* rutile HfO2 (space group P42/mnm): GGA-PBEsol (remark: doubtful: it includes the strain energy of another functional's geometry) E_f -3.62 eV atom⁻¹; vs experiment: HfO2 (phase not stated): formation enthalpy -271 kcal/mol, or -3.92 eV/atom (298 K)
* DyPtBi (space group F-43m): r²SCAN E_f -0.98 eV atom⁻¹
* Ca₂TiGeN₄ (space group #82): LDA E_f -1.29 eV atom⁻¹
* InGaSe2, sheet: GGA-PBEsol E_f -0.43 eV atom⁻¹